First-principles data

According to DFT (PBE), tetragonal TaSi2(001) [I4/mmm] (4.1 Å film) has a total DOS at the Fermi energy of 0.746 states/eV per atom.

According to DFT (PBEsol), the (010) surface of HfTiGe2 [P21/m] (7.6 Å film) has a total DOS at the Fermi energy of 0.626 states/eV per atom.

According to RPBE, a (001) film of PdAg2 (about 9 Å thick ({110} on the underlying cubic axes), with Au for the outermost Ag) has a total DOS at the Fermi energy of 0.286 states/eV per atom.

At the DFT (PBEsol) level, hexagonal HfN [P6_3/mmc] shows a total DOS at the Fermi energy of 0.272 states/eV per atom and a mean carrier speed at the Fermi energy of 4.926 10⁵ m/s.

According to PBEsol+D3, SbGaSe2Te [R3m] has a total DOS at the Fermi energy of 0.149 states/eV per atom.

According to DFT (PBEsol), cubic GeSe2(110) [Pa-3] (7.2 Å film) has a total DOS at the Fermi energy of 0.350 states/eV per atom.

According to DFT (PBEsol), the (010) surface of RhCo [Amm2] (3.7 Å film) (remark: doubtful) has a total DOS at the Fermi energy of 1.766 states/eV per atom.

According to DFT (PBEsol), tetragonal ordered Ta0.5Nb0.5Se4(110) [P422] (16.7 Å film) has a total DOS at the Fermi energy of 0.307 states/eV per atom.

At the PBE+D3(BJ) level, a 2D sheet of CdI2-type PtSe2 (3 layers) shows a total DOS at the Fermi energy of 0.175 states/eV per atom.

According to SCC-DFTB (tight binding), fcc Ag(110) (8.6 Å film) has a total DOS at the Fermi energy of 0.387 states/eV per atom.

According to PBE+D3(BJ), a sheet of TaSe2 [P63/mmc] (5 layers) has a total DOS at the Fermi energy of 0.914 states/eV per atom.

According to rVV10, a 2D sheet of monoclinic SnCuO2 [Cm] (2 layers) has a total DOS at the Fermi energy of 0.270 states/eV per atom.

According to DFT (LDA), CaF2-type NiSi2(111) (9.3 Å film) has a total DOS at the Fermi energy of 0.297 states/eV per atom.

At the DFT (PBEsol) level, cubic HfFeSe(110) [F-43m] (6.1 Å film) (remark: doubtful) shows a total DOS at the Fermi energy of 0.370 states/eV per atom.

According to DFT (PBEsol), orthorhombic PtNiGeSi(010) [Pmc2_1] (11.9 Å film) has a total DOS at the Fermi energy of 0.499 states/eV per atom.

At the DFT (PBEsol) level, orthorhombic TiSi2 [Immm] shows a total DOS at the Fermi energy of 0.466 states/eV per atom and a mean carrier speed at the Fermi energy of 6.076 10⁵ m/s.